Calculated properties

aqueous cleavage of the Si-O bond of SiF-O at a corner of the cage Si4O6, whose other corners bear H (a cluster model of SiO2) by F⁻, 3 further explicit waters, etchant at 1 mol/L, associative path by ωB97M-V/SMD//B3LYP-D4 (remark: this method missed its lab check; the change with temperature is unreliable) => activation free energy at 80 °C (largest rise from the reactants or any earlier minimum) 46.6 kJ/mol, log10(k_Eyring/s⁻¹) per bond at 80 °C with 1 mol/L etchant 6.0
aqueous cleavage of the Si-H bond of Si-H at a corner of a ten-atom cage cut from silicon and capped with H, as on a (111) face (a cluster model of silicon) by HF with H3O⁺, 3 further explicit waters, etchant at 1 mol/L, its parts already together, direct path with no adduct by ωB97M-V/SMD//B3LYP-D4 (remark: this method missed its lab check; the change with temperature is unreliable) => activation free energy at 80 °C (largest rise from the reactants or any earlier minimum) 152.9 kJ/mol, lg(k/s⁻¹) per bond from Eyring theory at 80 °C and c(preassociated etchant) = 1 mol/L -9.7